Computed values

the gas-phase dissociative ionization e⁻ + HSO2 → S(O)H⁺ + O + 2 e⁻
functional: ωB97M-V//ωB97X-D3(BJ)
remark: not checked against measurements
0 K thermochemical limit for the reaction: 13.71 eV

ScF2 + F⁺ + 2e⁻ channel in the electron ionization of gas-phase ScF3
functional: r2SCAN-D4//ωB97X-D3(BJ)
remark: not checked against measurements
0 K thermochemical limit for the reaction: 24.30 eV

reaction GeF(NH2)2(g) + e⁻ → Ge(NH2)2(g) + F⁻(g)
functional: ωB97M-V//ωB97X-D3(BJ)
remark: not checked against measurements
0 K thermochemical limit for the reaction: -0.12 eV

electron-impact cracking of NbO(OH)2 gas to NbO(OH)⁺ + OH + 2e⁻
functional: PBE0-D3(BJ)//ωB97X-D3(BJ)
remark: not checked against measurements
0 K thermochemical limit for the reaction: 12.54 eV

the gas-phase ion-pair formation e⁻ + GaCl(OiPr) → Ga(OiPr)⁺ + Cl⁻ + e⁻
functional: CCSD(T)//ωB97X-D3(BJ)
remark: not checked against measurements
0 K thermochemical limit for the reaction: 7.54 eV

electron-attachment-induced fragmentation of vapor-phase MoClI into MoI⁻ and neutral Cl
functional: PBE0-D3(BJ)//ωB97X-D3(BJ)
remark: not checked against measurements
0 K thermochemical limit for the reaction: 2.41 eV

gas-phase dissociative ionization e⁻ + Rh(dmae)2 → Rh(dmae) + dmae⁺ (rearranged) + 2 e⁻, dmae: 2-dimethylaminoethoxo
functional: B2GP-PLYP-D3(BJ)//ωB97X-D3(BJ)
remark: not checked against measurements; a ground state's spin is unsure
0 K thermochemical limit for the reaction: 9.84 eV

the gas-phase dissociative ionization e⁻ + GaEtCl2 → GaEtCl⁺ + Cl + 2 e⁻
functional: ωB97M-V//ωB97X-D3(BJ)
remark: not checked against measurements
0 K thermochemical limit for the reaction: 11.21 eV